Calculations on a pair of neutral He and Cs atoms in vacuum (lowest state found, referenced to the free atoms) with scalar-relativistic r2SCAN (remark: not checked against measurements) yield an E_int at R = 0.35 Å of 667.7 eV, an E_int at R = 0.4 Å of 485.9 eV, an E_int at R = 0.45 Å of 365.8 eV, an E_int at R = 0.5 Å of 281.8 eV, an E_int at R = 0.6 Å of 173.1 eV and an E_int at R = 0.7 Å of 109.2 eV.

Calculations on SiClCH2CHCH2(ads) → CH2CHCH2(ads) + SiCl(ads) on IrSi(011) with Si termination, axes b < a < c with harmonic transition-state theory on rev-vdW-DF2 (remark: this method missed its lab check on barriers; no saddle was found on the path) yield a log10 of the forward rate constant in s⁻¹ at 200 °C of 5.0, a log10 of the forward rate constant in s⁻¹ at 300 °C of 6.9, a log10 of the forward rate constant in s⁻¹ at 400 °C of 8.3 and a lg(k_rev/s⁻¹) at 300 °C, site-normalised, unit coverages of 8.1.

Calculations on a W atom (bonded to 1 O at 2.27 Å and 10 W at 2.59 to 3.29 Å; in the electrode's outer plane) in a stack of monoclinic HfO2(010) between W(110) electrodes with DFT (r2SCAN) (remark: one small model of the interface) yield a q_Bader(W) in the ground state of 0.02 e.

With r2SCAN molecular dynamics, we obtain for one impact of a neutral 15 eV Ar atom on fluorinated (-111)-oriented surface of monoclinic-phase HfO2 with fluorine at 18.3 atoms per square nanometre (incident along the normal, aimed at a point 0.1 Å from the highest atom, which is F, on a line that passes 0.08 Å from F 1.8 Å above the top and 0.69 Å from Hf at the top, slab at 0 K, depths below the host's highest atom, negative above it) (remark: the total energy wasn't well conserved; one trajectory, not a mean) a projectile kinetic energy Ek at time 1.3 fs of 15.00 eV, a projectile kinetic energy Ek at time 8.9 fs of 14.86 eV, a projectile kinetic energy Ek at time 16.7 fs of 13.04 eV, a projectile kinetic energy Ek at time 26.3 fs of 3.86 eV, a projectile kinetic energy Ek at time 28.7 fs of 2.12 eV and a projectile kinetic energy Ek at time 69.6 fs of 0.55 eV.

With r2SCAN+rVV10, we obtain for a surface Ru atom (bonded to H, 6 Al and 4 Ru; level with the adsorbate-free surface's top heavy atom) beside intact adsorbed AlEt3 on clean (110)-oriented RuAl surface (adsorption density 1.00 nm⁻²) a Ru–H bond length of 2.02 Å, a minimum bond distance r_min(Ru–Al) of 2.55 Å, a distance from Ru to its farthest bonded Al neighbor of 2.61 Å, a length of the shortest ruthenium–ruthenium bond of 2.96 Å and a maximum Ru–Ru bond length of 3.04 Å.

With r2SCAN with HSE06 band edges, we obtain for a substitutional Ni impurity at the Cu site (Ni_Cu) in cuprite (cuprous oxide) (best-case growth conditions for incorporation, μ_Ni = -0.84 eV and μ_Cu = 0 eV with the elemental standard states as zero) (remark: not checked against measurements) an E_f(q = 0, EF = E_VBM) of 1.21 eV, an E_f(q = -1, EF = E_VBM) of 2.89 eV and an energy of defect formation with the Fermi level at the gap centre of 1.21 eV.

With optB88-vdW//rev-vdW-DF2, we obtain for the reaction AlH3(N(CH3)3)* → AlH3* + N(CH3)3* on Al/Ni-terminated NiAl(110) precovered with 1.2 acac per nm² (1.64 nm² cell, acac: acetylacetonate) (remark: the same calculation in rev-vdW-DF2 missed its lab check on clean surfaces' barriers; only an estimate, as no saddle converged) an ETS − EIS, with the adsorbed reactant as initial state of 0.72 eV and an Ea,app (from the gas-phase reactant) of -1.12 eV.

With DFT (r2SCAN), we obtain for an O atom (bonded to 3 In and 1 Zn; 2.65 Å from the defect) at an O vacancy (charge +2; the missing O was bonded to 2 In and 2 Zn; nearest metals Zn at 2.3 Å, Zn at 3.1 Å, In at 3.1 Å and In at 3.2 Å) in low-density a-InGaZnO4 model with ρ = 5.24 g·cm⁻³ (remark: not checked against measurements; a learned potential made the glass; without the cell's charged background, about 0.2 eV higher per unit of positive charge; with the core hole its sign may differ) an initial-state O 1s core-level shift (CLS) from the mean O binding energy in the defect-free film of 0.63 eV and an O 1s binding energy shift without final-state effects, relative to the same atom in the absence of the defect of 0.11 eV.

Calculations on [VO(OH)(H2O)4]²⁺(aq) ⇌ [VO2(H2O)4]⁺(aq) + H⁺(aq) with ωB97M-V/C-PCM//B3LYP-D4 with no outer waters and a literature proton hydration energy (remark: the same calculation in ωB97M-V/SMD missed its lab check) yield a dissociation constant (pKa, 25 °C) of -17.5.

Calculations on the gas-phase reaction LaPh3 → LaPh2 + Ph with a collision-limit estimate on ωB97M-V//PBE0-D3(BJ) (remark: not checked against measurements) yield a maximum possible log10 k∞ at 200 °C, k∞ in s⁻¹ of -18.2, a maximum possible log10 k∞ at 300 °C, k∞ in s⁻¹ of -11.8 and a maximum possible log10 k∞ at 400 °C, k∞ in s⁻¹ of -7.2.

Calculations on Zn–O cleavage by HF(aq) in Zn(OH)(H2O)2–OSn(OH)3 (In, Ga, Zn or Sn oxide model cluster, e.g. for IGZO or ITO) (3 extra explicit H2O, [etchant] = 1 M, incoming ligand coordinates to the metal first) with r2SCAN-D4/SMD//B3LYP-D4 (remark: this method missed its lab check; includes the metal's uptake of water; the metal may hold too few waters; forms with a further bridge, which can be much lower, were left out) yield a reactant-complex free energy at 25 °C, referenced to the free reactants of -99.9 kJ/mol, a first transition-state free energy referenced to the reactants at infinite separation (zinc–fluorine bond formation, 25 °C) of -83.8 kJ/mol, a ΔG of the intermediate vs. separated reactants (bond intact, new ligand other than H2O on the metal, 25 °C) of -112.3 kJ/mol, a ΔG_TS2 relative to the free reactants (Zn-O breaking, T = 25 °C) of -68.8 kJ/mol and a ΔG of the product complex vs. separated reactants (25 °C) of -89.9 kJ/mol.

Calculations on a substitutional Br impurity at the O site (Br_O) in alpha-alumina (spin magnetic moments of 2 and 1 μB in charge states +3 and +2, respectively) with hybrid DFT (HSE06) (remark: one charge is never the lowest (negative U); the spin is unsure; such energies were too low in their lab check) yield a vertical PL energy, conduction band electron captured by the defect at q = +3 of 6.14 eV and a vertical photoionization energy for hole emission from charge state +3 of 1.97 eV.